{"formula": "Ca and Si co-doped wurtzite AlN (16.7% and 16.7% of cation sites, respectively)", "case": "(0001) film at -3% biaxial strain, one quasi-random Al32Ca8Si8N48 cell", "xc": "r²SCAN", "remark": "not checked against measurements", "a-axis lattice parameter [Å]": 3.090, "lattice constant c [Å]": 5.186}